{"formula": "NiAl(110)/O-terminated α-quartz SiO2(0001) coincidence interface with W substituted on Ni sites", "case": "most favorable segregation site, 1 solute per 1.74 nm², supercell with 15:8 surface cells, rotation angle 30°, in-plane strains in SiO2 of 2.9% and 0.8%", "xc": "r²SCAN", "remark": "an idealized interface, with no sites tried inside the SiO2; the partner has distorted", "r_min(W–O) measured from the solute [angstrom]": 2.11, "r_min(W–Ni) measured from the solute [angstrom]": 2.39, "r_min(W–Al) measured from the solute [angstrom]": 2.58, "Bader charge of the tungsten solute [e]": -0.89, "magnetic moment of the W solute (Hirshfeld) [μ_B]": 0.00, "Voronoi volume of the W solute [Å³]": 13.4}